HISS gives a (1 0 0)-oriented surface of tetragonal Ag2AsNaO4 [No. 121] (9.9 Å thick) an electron affinity (EA) of 4.35 eV.
LDA predicts that a (11-20)-oriented surface of rhombohedral AlHRbSb [No. 160] (13.1 Å thick) has an electron affinity (EA) of 2.76 eV.
HSE predicts that a (11-20)-oriented surface of hexagonal BaPtTe [No. 194] (4.6 Å thick) has an electron affinity (EA) of 2.55 eV.
r²SCAN predicts that the (001) surface of Ba2In2O5 [C2/m] (11.9 Å film) has an electron affinity (EA) of 3.24 eV.
HSE predicts that a (11-20)-oriented surface of rhombohedral InScSe2 [No. 160] (3.8 Å thick) has an electron affinity (EA) of 3.24 eV.
r²SCAN gives a (1 0 0)-oriented surface of orthorhombic As2BGa2Sb [No. 44] (5.8 Å thick) an electron affinity (EA) of 4.88 eV.
GGA-PBEsol gives the (11-20) surface of SnGeSeTe [R3m] (10.5 Å film) an electron affinity (EA) of 4.18 eV.
r²SCAN+D3(BJ)-ATM predicts that a freestanding sheet of trigonal BiGeTe3 [No. 162] (number of layers: 1) has an electron affinity (EA) of 4.10 eV.
GGA-PBEsol gives the (101) surface of RaAgPoF [P4/nmm] (8.4 Å film) an electron affinity (EA) of 2.23 eV.
GGA-PBEsol gives a (0 1 0)-oriented surface of monoclinic Bi3PS3 [No. 11] (4.1 Å thick) an electron affinity (EA) of 4.21 eV.
HISS gives a (1 1 1)-oriented surface of cubic Br6Cs2Np [No. 225] (19.0 Å thick) an electron affinity (EA) of 3.58 eV.
r²SCAN predicts that a (0 1 0)-oriented surface of orthorhombic Pd3Rb2S4 [No. 70] (5.4 Å thick) has an electron affinity (EA) of 3.47 eV.
HSE gives a (11-20)-oriented surface of rhombohedral Ba4BrHN2 [No. 166] (8.0 Å thick) an electron affinity (EA) of 1.05 eV.
rev-vdW-DF2 gives a freestanding sheet of orthorhombic NaCN4H3O [No. 51] (number of layers: 1) an electron affinity (EA) of 2.09 eV.
r²SCAN predicts that a (11-20)-cut slab of MgP2Zn2 (film thickness ~8 Å, plane indexed on the ordered lattice) has an electron affinity (EA) of 3.46 eV.
LDA predicts that a freestanding sheet of rhombohedral S2Zr [No. 166] (number of layers: 1) has an electron affinity (EA) of 5.59 eV.
LDA gives a freestanding sheet of monoclinic S4SnZr [No. 8] (2-layer) an electron affinity (EA) of 6.50 eV.
mBEEF gives a (0 1 0)-oriented surface of orthorhombic AgCl3Na2 [No. 71] (11.1 Å thick) an electron affinity (EA) of 2.55 eV.
HLE17 gives a (1 0 0)-oriented surface of monoclinic AsAuO3 [No. 12] (9.7 Å thick) an electron affinity (EA) of 7.29 eV.
HISS predicts that a (1 0 0)-oriented surface of tetragonal CaO4W [No. 141] (11.0 Å thick) has an electron affinity (EA) of 2.60 eV.
BEEF-vdW gives the (11-20) surface of Al2PSb [R3m] (10.3 Å film) an electron affinity (EA) of 4.55 eV.
r²SCAN+rVV10 gives a freestanding sheet of trigonal BrCrSe [No. 156] (3-layer) (remark: doubtful) an electron affinity (EA) of 4.02 eV.
GGA-PBEsol predicts that a (0 1 0)-oriented surface of monoclinic CdMgTe3Zn [No. 8] (6.7 Å thick) has an electron affinity (EA) of 3.61 eV.
HSEsol gives the (010) surface of PbCdOCl2 [P21/c] (6.0 Å film) an electron affinity (EA) of 3.25 eV.
HSE predicts that a (0 1 0)-oriented surface of monoclinic AlAsGa2Te3 [No. 8] (8.2 Å thick) has an electron affinity (EA) of 3.92 eV.
HSE gives a (0 1 0)-oriented surface of monoclinic CuSTeY [No. 14] (3.7 Å thick) an electron affinity (EA) of 2.32 eV.
HSE gives a (0 1 0)-oriented surface of monoclinic ordered Cs0.4Li0.6Br [No. 12] (4.3 Å thick) an electron affinity (EA) of 1.64 eV.
GGA-PBEsol predicts that a (1 0 0)-oriented surface of tetragonal Cl4Cs2F2Ge [No. 139] (3.5 Å thick) has an electron affinity (EA) of 3.03 eV.
HISS gives a (1 1 0)-oriented surface of monoclinic Mg2O7V2 [No. 12] (10.1 Å thick) an electron affinity (EA) of 3.98 eV.
LDA gives a freestanding sheet of monoclinic GeS3Si [No. 14] (number of layers: 1) an electron affinity (EA) of 3.69 eV.
mBEEF gives a (0 0 1)-oriented surface of orthorhombic CrS3Sb [No. 62] (6.3 Å thick) an electron affinity (EA) of 4.08 eV.
HSE12s predicts that neutral Ga_Al in a sheet of AlGaS3 (periodic cell with 20 atoms) has an electron affinity (EA) of 4.06 eV.